First-principles data

Within MVS, Fr2CuF5 (P4/mmm) is found to have a net magnetization of 0.22 μB/atom.

Within BLYP, VPd$_2$Al (#225) (remark: not the ground state) is found to have a net magnetization of 0.51 μB/atom.

Sr2LaRuO6 (No. 148) was studied in PBE0 (remark: not the ground state), where its net magnetization equals 0.30 μB/atom.

Within PBEsol+U, Cu$_2$NiPbO$_4$ (#10) (remark: not the ground state) is found to have a net magnetization of 0.25 μB/atom.